NaCuMnSe2 [Cm], Br substituting for Se (next to 1 Cu and 3 Mn), 1 in 12 by r2SCAN meta-GGA => unit-cell parameter a 7.029 Å, lattice parameter b 4.097 Å, lattice parameter c 7.315 Å, change in cell volume per atom 1.464 %
AsNbO4 [P21] by HSE06 hybrid DFT => unit-cell parameter a 5.782 Å, lattice parameter b 5.534 Å, lattice parameter c 7.011 Å